DFT results

DFT (r2SCAN) gives the lanthanum nickel platinum arsenide La2NiPt3As4 (space group No. 115) a bulk resistivity times mean free path along the axis where the product is largest of 64.4 ×10⁻¹⁶ Ω m².
DFT (r2SCAN) predicts that EuSn3 (space group Pm-3m) has an average Bader charge of Eu of 1.21 e and an average Bader charge of Sn of -0.40 e.
DFT (r2SCAN) predicts that RhIrAl2 (space group Fm-3m) has a heat of formation of -1.1 eV per atom.
DFT (r2SCAN) predicts that the strontium copper silicide SrCu4Si2 (space group No. 65) has a heat of formation of -0.2 eV per atom.